Calculated properties

wurtzite GaN, Cd-Mn pair (Cd(Ga)–Mn(Ga)), charge -1, spin 2, about Cs symmetry, nucleus: Cd with 4 N at 2.17 to 2.22 Å, part of the defect, 3.1 Å from the atom with the most spin; PBEsol on HSE06 geometries (remark: the isotropic part lacks core polarization); isotropic ¹¹¹Cd hyperfine coupling a -14.9 MHz; axial ¹¹¹Cd hyperfine coupling b (A∥ = a + 2b) 0.19 MHz